Task: estimate the r2SCAN result for melt-quenched amorphous Cu0.56B0.22P0.22 (remark: a learned potential made the glass; not converged).
Answer: thermopower at 300 K 4.5 μV/K

Task: estimate the r2SCAN with HSE06's shift result for melt-quenched amorphous Al0.72Si0.18Y0.1O1.59 (remark: a learned potential made the glass).
Answer: computed Tauc gap 6.084 eV and refractive index at 633 nm 1.678

Q: What does r2SCAN+rVV10 give for amorphous Ge37Sb29Se26S8 (remark: a learned potential made the glass)?
A: The density is 5.098 g/cm³, the Young's modulus is 33.445 GPa, the mean coordination is 3.073, the mean bond length is 2.576 Å and the formation energy is -0.026 eV/atom.

Task: estimate the r2SCAN+rVV10 result for amorphous Al61Hf18Si14Zr7 oxide (remark: a learned potential made the glass).
Answer: mean Born charge (Al) 2.92 e, mean Born charge (Hf) 4.56 e, mean Born charge (O) -2.00 e, mean Born charge (Si) 3.31 e and mean Born charge (Zr) 4.63 e

Q: What does r2SCAN+rVV10 give for melt-quenched amorphous silicon aluminum calcium oxynitride (Si0.69Al0.17Ca0.14O1.183N0.394) (remark: a learned potential made the glass; this method failed its lab check; its conductivities tend to be low)?
A: The Allen-Feldman thermal conductivity (600 K) is 1.18 W/(m K).

Q: What does r2SCAN+rVV10 give for melt-quenched amorphous C-Si (38 at.% Si, balance C, 2.324 g/cc) (remark: a learned potential made the glass)?
A: The harmonic heat capacity (100 K) is 0.192 J/(g K), the harmonic heat capacity (150 K) is 0.367 J/(g K), the harmonic heat capacity (200 K) is 0.529 J/(g K), the harmonic heat capacity (250 K) is 0.668 J/(g K), the harmonic heat capacity (300 K) is 0.782 J/(g K) and the harmonic heat capacity (400 K) is 0.951 J/(g K).

Q: What does r2SCAN give for a-Cu0.64La0.23Ti0.13 (remark: a learned potential made the glass)?
A: The density is 7.17 g/cm³.

Task: estimate the r2SCAN result for amorphous Co52Fe36B12 (remark: a learned potential made the glass).
Answer: harmonic heat capacity (500 K) 0.458 J/(g K) and harmonic heat capacity (600 K) 0.464 J/(g K)

Task: estimate the r2SCAN with HSE06's shift result for melt-quenched amorphous Se0.4Te0.31Si0.29 (remark: a learned potential made the glass).
Answer: refractive index at 1550 nm 2.395

Task: estimate the r2SCAN+rVV10 result for amorphous Hf62Y38 oxide (remark: a learned potential made the glass).
Answer: density 7.825 g/cm³, Young's modulus 128.835 GPa, mean coordination of the cations 6.368, mean bond length 2.181 Å and formation energy -3.789 eV/atom

Q: What does r2SCAN+rVV10 give for melt-quenched amorphous Ti0.63Al0.2La0.17O1.81 (remark: a learned potential made the glass)?
A: The density is 4.36 g/cm³.

Q: What does HSE06 give for holes trapped by the film itself in amorphous Nb2O5 (mean over sites) (remark: this method missed its lab check; a learned potential made the glass; only 2 of 6 sites gave a value)?
A: The vertical level above valence band (charge +1 to +2) is -0.37 eV and the vertical level below conduction band (charge +1 to +2) is 4.65 eV.